Calculated properties

Calculations on cyclo-CH(CH₃)CH₂CH₂CH₂CH₂ adsorbed on Ir(211) with rev-vdW-DF2 yield a shortest H–Ir bond length between adsorbate and surface of 1.98 Å, a longest intra-adsorbate C-C bond length of 1.55 Å and a longest C-H bond length in the adsorbate of 1.16 Å.